DFT results

According to optB88-vdW, BiCo₂F₉ (space group P321, no. 150) has a total magnetic moment per atom of 0.60 μB per atom.